First-principles data

- amorphous 66.7ZrO$_{2}$·20Nb$_{2}$O$_{5}$·13.3La$_{2}$O$_{3}$: r2SCAN+rVV10 (remark: a learned potential made the glass) harmonic specific heat at 100 K 0.181 J/(g K), harmonic specific heat at 150 K 0.274 J/(g K), harmonic specific heat at 200 K 0.345 J/(g K), harmonic specific heat at 250 K 0.397 J/(g K), harmonic specific heat at 300 K 0.434 J/(g K), harmonic specific heat at 400 K 0.482 J/(g K)
- a-Mo$_{60}$B$_{40}$: r2SCAN (remark: a learned potential made the glass) Kubo–Greenwood electrical resistivity at 300 K 146 μΩ-cm
- amorphous 51.8HfO$_{2}$·31.1SiO$_{2}$·13.5ZrO$_{2}$·3.6La$_{2}$O$_{3}$: r2SCAN with HSE06's shift (remark: a learned potential made the glass) theoretical optical band gap (Tauc) 5.649 eV, index of refraction at 633 nm 1.932
- amorphous 61.3Nb$_{2}$O$_{5}$·38.7TiO$_{2}$: r2SCAN+rVV10 (remark: a learned potential made the glass) harmonic specific heat at 500 K 0.617 J/(g K), harmonic specific heat at 600 K 0.640 J/(g K)
- amorphous H40Si30N20O10 at 2.102 g/cm³: r2SCAN+rVV10 (remark: a learned potential made the glass) high-frequency dielectric constant ε$_{∞}$ 3.27, static dielectric constant κ 5.33
- amorphous Ta58Bi25Zn9Al8 oxide: r2SCAN+rVV10 (remark: a learned potential made the glass) harmonic specific heat at 100 K 0.134 J/(g K), harmonic specific heat at 150 K 0.191 J/(g K), harmonic specific heat at 200 K 0.234 J/(g K), harmonic specific heat at 250 K 0.266 J/(g K), harmonic specific heat at 300 K 0.290 J/(g K), harmonic specific heat at 400 K 0.322 J/(g K)
- amorphous 69.5In$_{2}$O$_{3}$·30.5SiO$_{2}$: r2SCAN+rVV10 (remark: a learned potential made the glass) site-averaged In Born charge 3.24 e, site-averaged O Born charge -2.04 e, site-averaged Si Born charge 3.27 e
- Si₃₈Al₂.₉O₁₆.₅N₄₂.₆ glass: r2SCAN+rVV10 (remark: a learned potential made the glass) high-frequency dielectric constant ε$_{∞}$ 3.61, static dielectric constant κ 8.13
- amorphous Hf42Nb35La18Si5 oxide: r2SCAN+rVV10 (remark: a learned potential made the glass; this method failed its lab check; its conductivities tend to be low) κ$_{AF}$ at 300 K 0.749 W m⁻¹ K⁻¹, thermal diffusivity coefficient at 300 K 0.327 mm²/s
- amorphous Ge18Se70Te12: r2SCAN+rVV10 (remark: a learned potential made the glass; this method failed its lab check; its conductivities tend to be low) κ$_{AF}$ at 300 K 0.126 W m⁻¹ K⁻¹, thermal diffusivity coefficient at 300 K 0.100 mm²/s
- amorphous 35.1B$_{2}$O$_{3}$·47.3SiO$_{2}$·17.6CaO: r2SCAN+rVV10 (remark: a learned potential made the glass; the cells have voids) harmonic specific heat at 500 K 1.06 J/(g K), harmonic specific heat at 600 K 1.13 J/(g K)
- a-Ge$_{15}$Te$_{18}$Se$_{67}$: r2SCAN with HSE06's shift (remark: a learned potential made the glass) index of refraction at 1550 nm 2.839
- a-Si$_{0.57}$Ba$_{0.25}$Al$_{0.12}$B$_{0.06}$O$_{0.555}$N$_{0.736}$: r2SCAN+rVV10 (remark: a learned potential made the glass) harmonic specific heat at 500 K 0.632 J/(g K), harmonic specific heat at 600 K 0.668 J/(g K)
- amorphous Ge8S50Te42: r2SCAN+rVV10 (remark: a learned potential made the glass; its conductivities tend to be high) minimum thermal conductivity κ$_{min}$ at 300 K from the Cahill model 0.27 W m⁻¹ K⁻¹, Cahill minimum lattice thermal conductivity κ$_{min}$ at high temperature 0.27 W m⁻¹ K⁻¹, compressional wave velocity 2.30 km/s, transverse acoustic velocity 1.23 km/s
- amorphous Ta59Al41 oxide: r2SCAN+rVV10 (remark: a learned potential made the glass) volumetric mass density 6.261 g/cc, modulus of elasticity in tension 100.313 GPa, ⟨CN_cation⟩ 5.234, avg. bond length 1.910 angstrom, energy of formation ΔE$_{f}$ -3.077 eV atom⁻¹
- amorphous La50Nb37Ba13 oxide: r2SCAN+rVV10 (remark: a learned potential made the glass) site-averaged Ba Born charge 2.84 e, site-averaged La Born charge 4.18 e, site-averaged Nb Born charge 5.19 e, site-averaged O Born charge -2.42 e